DD-PBE0 on HSE06 geometries gives the tellurium–oxygen complex (Te_P–O_P) in zinc-blende gallium(III) phosphide in F-43m (charge +1, spin 1/2, about C1 symmetry, nucleus: P with 4 Ga at 2.32 to 2.37 Å, 2.37 Å from the atom with the most spin) (remark: this charge is never the stable one; the isotropic part lacks core polarization) a ³¹P isotropic hyperfine interaction a_iso of 68.3 MHz and a b(³¹P) (A∥ = a + 2b) of 14.6 MHz.
HSE06 gives indium on the phosphorus site (In_P) in zinc-blende indium(III) phosphide (charge +3, spin 1/2, about Cs symmetry, nucleus: P with 4 In at 2.54 to 2.56 Å, 7.39 Å from the atom with the most spin, mean of 2 alike) (remark: this charge is never the stable one; the isotropic part lacks core polarization) a ³¹P isotropic hyperfine interaction a_iso of 19.4 MHz and a b(³¹P) (A∥ = a + 2b) of 5.59 MHz.